We ran r2SCAN with spin–orbit coupling on Rb2PtI6 in Fm-3m and found that its VB spin splitting is 0.00 meV, its linear-in-k valence-band spin-splitting parameter is 0.00 eV Å, its SOC-induced conduction-band spin splitting is 0.00 meV and its spin-splitting strength α in the conduction band is 0.00 eV Å.
When Li₃Y(BO₃)₂ in P2₁/c, #14 is calculated with r2SCAN with spin–orbit coupling, the VB spin splitting is 0.00 meV, the linear-in-k valence-band spin-splitting parameter is 0.00 eV Å, the SOC-induced conduction-band spin splitting is 0.00 meV and the spin-splitting strength α in the conduction band is 0.00 eV Å.